formula; space group; case; method; a-axis lattice thermal conductivity [W/(m·K)]; κL along b [W/(m·K)]; κL along c [W/(m·K)]
CaNi2O5; Pmmn; at T = 600 K; r2SCAN+U; 5.4; 5.8; 2.0